A neutral missing sulfur atom in chalcopyrite CuTlS2 (I-42d) (32-atom supercell, referenced to the pure elements) was studied in PET-MAD-S 1.6+D3(BJ) (machine-learned potential), where its defect formation energy equals 1.1 eV.
Within r2SCAN+D3(BJ), a barium-on-rubidium substitution (next to 3 Cu, 4 K, 4 Rb and 3 Sb) in rhombohedral Rb3K2CuSb2 (R-3m) (1 in every 12 substituted) (remark: doubtful) is found to have a ΔE_sub of 0.5 eV.
The (101) surface of tetragonal CsSrBi (P4/nmm) (9.6-Å-thick slab) was studied in HSE06, where its mean nearest-neighbor separation equals 3.578 Å, its slab thickness between the outermost nuclei equals 7.953 Å and its min. internuclear distance equals 3.349 Å.
Within r2SCAN-L, monoclinic PdNb2S6 (C2/m) is found to have a density of states N(E) averaged over approximately E_F ± 0.4 eV of 0.151 states/eV per atom.
Within r2SCAN+rVV10, the (010) surface of Ni2Si (Pmmn) (7.5 Å film) is found to have a surface energy of 2.4 J m⁻².
Within LDA, cubic NiZnAs (F-43m) is found to have a density of states N(E) averaged over approximately E_F ± 0.4 eV of 0.410 states/eV per atom.
Within PBEsol, the (100) surface of tetragonal CaRuCuSi2 (I-4m2) (6.0-Å-thick slab) is found to have a work function φ of 4.0 eV.
The (100) surface of tetragonal Ba2InO3F (P4/nmm) (10.4-Å-thick slab) was studied in PBEsol, where its E_vac − E_CBM equals 2.5 eV.